Simulation summary

reaction Ir(Me-amd)* → Ir* + Me-amd* on Ir(111), Me-amd: N,N'-dimethylacetamidinate / optB88-vdW//rev-vdW-DF2 (remark: the same calculation in rev-vdW-DF2 missed its lab check) / activation barrier relative to the adsorbed reactant: 0.55 eV
elementary step CHC* + * → C2* + H* on Co(0001) / rev-vdW-DF2 (remark: not checked against measurements) / reaction energy for separately adsorbed reactants and products: 0.48 eV
α-quartz SiO2 (P3221), F on O's site next to a vacancy of Si, in its lowest form at each charge / HSE06 hybrid DFT (remark: it may have changed its form; not checked against measurements) / E_form(ε_biax = +2%) − E_form(ε_biax = 0), (001) plane, q = +1, EF = EV: 137 meV
clean Cu(111) surface, reacted GeI4 (split into GeI (on Cu) and 3 × I (on Cu)), surface coverage 1.14 nm⁻² / r²SCAN on r²SCAN+rVV10 geometries (remark: other products may be lower) / work function (WF) of the surface with the adsorbed species: 4.64 eV